| crystal | system | functional | remark | ground-state q_Bader(Ru) [e] | Q_Bader of Ru (final state, incl. core-hole charge) [e] |
|---|---|---|---|---|---|
| pristine ruthenium (0001) substrate | surface Ru atom (bonded to 9 Ru, and to S of the adsorbate; 0.1 Å above the adsorbate-free surface's top heavy atom; one of 2 alike) beside intact adsorbed H2S, coverage = 0.99/nm2 | r2SCAN on r2SCAN+rVV10 geometries | at best metastable, as a reacted form is lower | 0.01 | -0.27 |